1. monoclinic Sb1 Se2 (C2/m, no. 12), +3% biaxial strain in the (001) plane: PET-OMat-S+D3(BJ) (machine-learned potential) volume 28.4 Å^3/atom